Simulation summary

Compound, Theory, Remark, Density [g/cm³], Young's modulus [GPa], Mean coordination of the cations, Mean bond length [Å], Formation energy [eV/atom]
a-Al19.1La12.5Hf10O40.9N17.5, r2SCAN+rVV10, a learned potential made the glass, 5.961, 119.854, 5.280, 2.170, -2.872
a-Ga17.8In11.3Zn6.9Sn4.5O59.5, r2SCAN+rVV10, a learned potential made the glass, 6.038, 114.736, 5.058, 2.023, -1.845